{"compound": "V3Zn2O8", "space_group": "P63mc", "method": "r2SCAN+U", "electric field gradient V_zz at V [×10²¹ V/m²]": 7.20, "EFG asymmetry (V)": 0.92, "magnitude of e²qQ/h at the V site [MHz]": 9.06, "highest-frequency V NQR line [MHz]": 1.77}
{"compound": "MgCuRbSe2", "space_group": "Cmme", "method": "r2SCAN+rVV10", "electric field gradient V_zz at Rb [×10²¹ V/m²]": 1.52, "EFG asymmetry (Rb)": 0.14, "magnitude of e²qQ/h at the Rb site [MHz]": 4.91, "highest-frequency Rb NQR line [MHz]": 2.46, "electric field gradient V_zz at Cu [×10²¹ V/m²]": -9.77, "EFG asymmetry (Cu)": 0.39}
{"compound": "PbTl2Rb2Cl6", "space_group": "C2/m", "method": "r2SCAN+rVV10", "electric field gradient V_zz at Pb [×10²¹ V/m²]": -1.48, "EFG asymmetry (Pb)": 0.54}
{"compound": "SnAl2Y2Si", "space_group": "Amm2", "method": "r²SCAN", "electric field gradient V_zz at Si [×10²¹ V/m²]": 2.17, "EFG asymmetry (Si)": 0.41}
{"compound": "Eu2Au6Al3", "space_group": "R-3c", "method": "r²SCAN", "electric field gradient V_zz at Eu [×10²¹ V/m²]": 4.81, "EFG asymmetry (Eu)": 0.00, "magnitude of e²qQ/h at the Eu site [MHz]": 105, "highest-frequency Eu NQR line [MHz]": 31.5, "electric field gradient V_zz at Al [×10²¹ V/m²]": -1.34, "EFG asymmetry (Al)": 0.57}
{"compound": "Ga5CuMg", "space_group": "P4/mmm", "method": "r²SCAN", "electric field gradient V_zz at Mg [×10²¹ V/m²]": 0.24, "EFG asymmetry (Mg)": 0.00, "magnitude of e²qQ/h at the Mg site [MHz]": 1.13, "highest-frequency Mg NQR line [MHz]": 0.339, "electric field gradient V_zz at Cu [×10²¹ V/m²]": 0.56, "EFG asymmetry (Cu)": 0.00}
{"compound": "Os2Lu", "space_group": "P63/mmc", "method": "r²SCAN", "electric field gradient V_zz at Lu [×10²¹ V/m²]": -1.24, "EFG asymmetry (Lu)": 0.00, "magnitude of e²qQ/h at the Lu site [MHz]": 105, "highest-frequency Lu NQR line [MHz]": 22.5}
{"compound": "TaFeO4", "space_group": "C2/m", "method": "r2SCAN+U", "electric field gradient V_zz at Fe [×10²¹ V/m²]": 1.59, "EFG asymmetry (Fe)": 0.15, "electric field gradient V_zz at Ta [×10²¹ V/m²]": -4.26, "EFG asymmetry (Ta)": 0.90, "magnitude of e²qQ/h at the Ta site [MHz]": 326, "highest-frequency Ta NQR line [MHz]": 63.9}
{"compound": "AlRh2Zr2", "space_group": "Immm", "method": "r²SCAN", "electric field gradient V_zz at Zr [×10²¹ V/m²]": -1.44, "EFG asymmetry (Zr)": 0.36, "magnitude of e²qQ/h at the Zr site [MHz]": 6.11, "highest-frequency Zr NQR line [MHz]": 1.79, "electric field gradient V_zz at Rh [×10²¹ V/m²]": 11.5, "EFG asymmetry (Rh)": 0.57}
{"compound": "Sn2Ga2Y5", "space_group": "Cmce", "method": "r²SCAN", "electric field gradient V_zz at Ga [×10²¹ V/m²]": 4.57, "EFG asymmetry (Ga)": 0.27, "magnitude of e²qQ/h at the Ga site [MHz]": 18.9, "highest-frequency Ga NQR line [MHz]": 9.56, "electric field gradient V_zz at Sn [×10²¹ V/m²]": 13.5, "EFG asymmetry (Sn)": 0.09}
{"compound": "CsGeAsTe3", "space_group": "P21/m", "method": "r2SCAN+rVV10", "electric field gradient V_zz at Cs [×10²¹ V/m²]": 6.66, "EFG asymmetry (Cs)": 0.91, "magnitude of e²qQ/h at the Cs site [MHz]": 0.552, "highest-frequency Cs NQR line [MHz]": 0.108, "electric field gradient V_zz at Ge [×10²¹ V/m²]": -6.25, "EFG asymmetry (Ge)": 0.13}
{"compound": "GaSbO4", "space_group": "P21/c", "method": "r²SCAN", "electric field gradient V_zz at Ga [×10²¹ V/m²]": -3.58, "EFG asymmetry (Ga)": 0.22, "magnitude of e²qQ/h at the Ga site [MHz]": 14.8, "highest-frequency Ga NQR line [MHz]": 7.47, "electric field gradient V_zz at Sb [×10²¹ V/m²]": -12.4, "EFG asymmetry (Sb)": 0.15}
{"compound": "GaPd3Sr2Si4", "space_group": "P-4m2", "method": "r²SCAN", "electric field gradient V_zz at Sr [×10²¹ V/m²]": 2.98, "EFG asymmetry (Sr)": 0.67, "magnitude of e²qQ/h at the Sr site [MHz]": 21.9, "highest-frequency Sr NQR line [MHz]": 3.52, "electric field gradient V_zz at Ga [×10²¹ V/m²]": -4.60, "EFG asymmetry (Ga)": 0.00}
{"compound": "VTaB3", "space_group": "Cmcm", "method": "r²SCAN", "electric field gradient V_zz at Ta [×10²¹ V/m²]": 8.03, "EFG asymmetry (Ta)": 0.37, "magnitude of e²qQ/h at the Ta site [MHz]": 616, "highest-frequency Ta NQR line [MHz]": 130, "electric field gradient V_zz at V [×10²¹ V/m²]": -2.51, "EFG asymmetry (V)": 0.21}
{"compound": "TiHfC", "space_group": "P3m1", "method": "r²SCAN", "electric field gradient V_zz at Hf [×10²¹ V/m²]": 4.28, "EFG asymmetry (Hf)": 0.00, "magnitude of e²qQ/h at the Hf site [MHz]": 349, "highest-frequency Hf NQR line [MHz]": 74.7, "electric field gradient V_zz at Ti [×10²¹ V/m²]": 0.61, "EFG asymmetry (Ti)": 0.00}
{"compound": "Ir2Rh4Sc2B", "space_group": "I4/mmm", "method": "r²SCAN", "electric field gradient V_zz at Sc [×10²¹ V/m²]": 0.82, "EFG asymmetry (Sc)": 0.00, "magnitude of e²qQ/h at the Sc site [MHz]": 4.35, "highest-frequency Sc NQR line [MHz]": 0.933, "electric field gradient V_zz at Rh [×10²¹ V/m²]": -3.99, "EFG asymmetry (Rh)": 0.56}